Calculated properties

We ran r²SCAN+U on CrCuSbO₆ (P4₂nm) and found that its root-mean-square displacement of Cu along one axis at 0 K is 0.035 Å, its root-mean-square displacement of Cr along one axis at 0 K is 0.036 Å, its root-mean-square displacement of Sb along one axis at 0 K is 0.029 Å and its root-mean-square displacement of O along one axis at 0 K is 0.053 Å.